Simulation summary

Within r2SCAN + T-matrix and Boltzmann transport, Nb incorporated on the C sublattice (NbC) in 4H-silicon carbide (off-center Nb_C at the k site of the 4H polytype, q = +2, 1 unpaired electron, 1×10²⁰ defects cm⁻³, without phonon-carrier scattering, isotropic average) (remark: this method missed its lab check on dopants that give free carriers; the defect's scattering is probably a little low; leaves out scattering by the defect's spin or reorientation) is found to have a phonon thermal conductivity at 200 K of 219 W/(m K), a phonon thermal conductivity at 400 K of 101 W/(m K) and a phonon thermal conductivity at 600 K of 71.4 W/(m K).